Q: What does r2SCAN meta-GGA give for the (11-20) surface of KCdSbCl6 in P312 (13.7 Å film)?
A: The electron affinity is 3.24 eV.

Task: estimate the PBEsol+D3(BJ) result for a 2D sheet of monoclinic Sb6SeTe8 in C2/m (2 monolayers).
Answer: electron affinity 4.46 eV

Task: estimate the DFT-LDA result for a (110) slab of cubic VRhSb in F-43m (4.2 Å thick film).
Answer: electron affinity 4.40 eV

Q: What does HISS give for a (110) slab of monoclinic Ca2Ge3O8 in C2/m (10.3 Å thick film)?
A: The electron affinity is 2.61 eV.

Q: What does HSE06 hybrid DFT give for a (11-20) slab of trigonal InGa3P3Sb in P3m1 (8.1 Å thick film)?
A: The electron affinity is 3.57 eV.

Task: estimate the r2SCAN meta-GGA result for the (100) surface of InGa2As3 in C2 (6.1 Å film).
Answer: electron affinity 4.46 eV

Task: estimate the GGA-PBEsol result for a (010) slab of monoclinic B3NPAs in Cm (5.9 Å thick film).
Answer: electron affinity 4.33 eV

Q: What does optB88-vdW give for a (010) slab of monoclinic In3Al2N3P2 in Cm (3.6 Å thick film)?
A: The electron affinity is 3.65 eV.

Task: estimate the r2SCAN meta-GGA result for a (010) slab of orthorhombic In3GaP3Sb in Amm2 (16.7 Å thick film).
Answer: electron affinity 4.22 eV

Task: estimate the GGA-PBEsol result for the (110) surface of chalcopyrite CuBSe2 in I-42d (9.3 Å film).
Answer: electron affinity 4.04 eV

Q: What does GGA-PBEsol give for a 2D sheet of Sn3TeSe8?
A: The electron affinity is 5.21 eV.

Task: estimate the HSE12 result for a (110) slab of tetragonal germanium ditelluride (GeTe2) in I-42d (10.3 Å thick film).
Answer: electron affinity 4.57 eV

Q: What does WC give for a (11-20) slab of rhombohedral CaHfN2 in R-3m (11.4 Å thick film)?
A: The electron affinity is 2.04 eV.

Q: What does HSE12 give for a sheet of BSe in R-3m (1 layer)?
A: The electron affinity is 2.30 eV.

Task: estimate the r²SCAN+D3(BJ)-ATM result for a (11-20) slab of rhombohedral SnZrBr6 in R-3 (10.2 Å thick film).
Answer: electron affinity 4.56 eV

Task: estimate the PBEsol+D3 result for a (110) slab of orthorhombic LiSb3O4Cl2 in Amm2 (5.6 Å thick film) (remark: doubtful: the cell's symmetry or starting geometry may have kept it from a lower structure).
Answer: electron affinity 3.03 eV

Task: estimate the GGA-PBEsol result for a (010) slab of monoclinic Mg2ZnTe3 in Cc (20.1 Å thick film).
Answer: electron affinity 3.59 eV

Q: What does r2SCAN meta-GGA give for a (010) slab of monoclinic Cd4S3Te in Cm (4.2 Å thick film)?
A: The electron affinity is 3.46 eV.

Q: What does r2SCAN meta-GGA give for a (110) slab of orthorhombic CdHg2Se2Te in Cmc2_1 (13.2 Å thick film)?
A: The electron affinity is 4.60 eV.

Task: estimate the GGA-PBEsol result for a (010) slab of monoclinic GaAlN2 in Cm (6.3 Å thick film).
Answer: electron affinity 3.62 eV

Task: estimate the r2SCAN meta-GGA result for the (010) surface of BeCd2SeTe2 in Imm2 (8.5 Å film).
Answer: electron affinity 3.61 eV

Task: estimate the HSE06 hybrid DFT result for a (100) slab of monoclinic SrTcO3 in C2/m (12.2 Å thick film).
Answer: electron affinity 2.49 eV

Task: estimate the DFT-LDA result for the (010) surface of Pb4Cd2S3Se3 in C2/m (12.4 Å film).
Answer: electron affinity 3.76 eV

Task: estimate the HISS result for a sheet of TaMo3ReS10.
Answer: electron affinity 4.63 eV